When the WB/Si(100) contact is calculated with r²SCAN with HSE06 band edges (remark: this method failed its lab check), the electron injection barrier is 0.49 eV and the hole injection barrier is 0.63 eV.